## Ta3Nb3Co4Cu2 in I4/mmm, tetragonal
MACE-MPA-0 (machine-learned potential) results
formation energy: -0.04 eV per atom

## ordered Hg0.6Zn0.4Te in Imm2, orthorhombic, (010) slab, 11.2 Å thick layer
DFT-HSE06 results
mean distance to the nearest neighbour: 2.702 Å
distance between the film's outermost nuclei: 9.180 Å
shortest distance between two atoms: 2.641 Å

## Ti6CuRhPt4 in I4/mmm, tetragonal
PET-OMAD-S (machine-learned potential) results
volume: 14.7 Å³ per atom

## Ta3V3RhNi in R3, rhombohedral
MS-B86bl results
density of states within about 0.4 eV of the Fermi level: 0.973 states/eV per atom
energy of mixing from V6RhNi and Ta6RhNi in the Pm-3 structure: 18.05 meV/atom

## ordered Sn0.125Si0.875 in P2_1/m, monoclinic, neutral fluorine at an interstitial site (F_i), supercell of 32 atoms
TM results
density of states within about 0.4 eV of the Fermi level: 0.080 states/eV per atom

## Sc3ZrO in Cm, monoclinic
DFT-HSE06 results
density of states within about 0.4 eV of the Fermi level: 0.744 states/eV per atom

## La2Pt3InGe4 in P-4m2, tetragonal, neutral antisite lanthanum on the platinum sublattice (La_Pt) (4-fold site), supercell of 30 atoms
SG4 results
density of states within about 0.4 eV of the Fermi level: 0.409 states/eV per atom

## Sn2Si3 in I-4m2
DFT-HSE06 results
calculated widest gap near the Fermi level: 0.665 eV
calculated gap between filled and empty levels: 0.665 eV

## TiNi2SiGe in Fmm2, orthorhombic
DFT-r2SCAN results
lattice constant a: 5.134 Å
lattice constant b: 5.136 Å
lattice constant c: 10.09 Å
density: 6.641 g/cm³
mean distance to the nearest neighbour: 2.353 Å
mean distance from Ni to its 8 nearest neighbours: 2.420 Å

## MnNi5, slab model of the (10-10) surface, ~7 Å thick ({11-20} of the parent hexagonal lattice), outermost Ni replaced by Pt
PBEsol+DMFT results
largest lasting moment of a d shell in the paramagnet: 3.639 μB
largest instantaneous moment of a d shell: 3.790 μB

## Fe3Pt6MnNi2 in C2/m
DFT (LDA) results
remark: not the ground state; doubtful: it includes the strain energy of another functional's geometry
energy of mixing from FePt2Ni and FePt2Mn in the P4/mmm structure: 4.305 meV/atom

## Ca4Bi2O in I4/mmm, tetragonal, selenium incorporated on the bismuth sublattice (Se_Bi), 1 out of 10
optB88-vdW results
remark: doubtful: it includes the strain energy of another functional's geometry
substitution energy: -0.66 eV